crystal  system  functional  remark  result
amorphous In-Ga oxide (In:Ga = 2:1)  In atom (bonded to 6 O at 2.07 to 2.42 Å), defect-free, quenched sample 5  r²SCAN  such values missed their lab check, which had only other elements; a learned potential made the glass  quadrupole coupling C_Q of ¹¹⁵In 170 MHz; field-gradient asymmetry η 0.26
amorphous In-Ga-Zn oxide (In:Ga:Zn = 10:1:1)  In atom (bonded to 5 O; 3.57 Å from the defect) at interstitial H (charge +1; as a hydroxyl; nearest metals In at 2.5 Å, In at 2.6 Å, In at 2.6 Å, In at 2.8 Å and In at 3.1 Å)  r²SCAN  such values missed their lab check, which had only other elements; a learned potential made the glass; includes a lasting rearrangement of the glass  quadrupole coupling C_Q of ¹¹⁵In 175 MHz; field-gradient asymmetry η 0.69
amorphous phase of In-Ga-Zn-O with 3:2:1 cation stoichiometry  In atom (bonded to 6 O at 2.08 to 2.54 Å), quenched, defect-free, sample ID 8  r²SCAN  such values missed their lab check, which had only other elements; a learned potential made the glass  quadrupole coupling C_Q of ¹¹⁵In 273 MHz; field-gradient asymmetry η 0.28
amorphous ternary oxide containing indium and zinc in a mole ratio of 2 to 1  In atom (bonded to 5 O; to 6 O without the defect; 2.93 Å from the defect) at an O vacancy (charge 0; the missing O was bonded to 3 In and 1 Zn; nearest metals In at 1.6 Å, Zn at 1.8 Å, In at 2.0 Å, In at 2.9 Å and In at 3.7 Å)  HSE06 on r²SCAN geometries  such values missed their lab check, which had only other elements; a learned potential made the glass; includes a lasting rearrangement of the glass  quadrupole coupling C_Q of ¹¹⁵In 327 MHz
amorphous In-Ga-Zn oxide (In:Ga:Zn = 4:1:1)  In atom (with a share of the trapped electrons; neighbours O at 2.14, 2.26, 2.31 and 2.35 Å; nearest metal In at 3.37 Å; 4.13 Å from the defect) at interstitial H (charge -1; as a hydroxyl; nearest metals Zn at 2.3 Å, In at 2.6 Å, In at 2.6 Å, Zn at 2.9 Å and In at 3.0 Å)  LAK on r²SCAN geometries  such values missed their lab check, which had only other elements; a learned potential made the glass; it may ionize in a larger cell; metals trap two of the electrons, and in HSE06 such forms are almost never as stable as charge +1  quadrupole coupling C_Q of ¹¹⁵In -171 MHz; field-gradient asymmetry η 0.43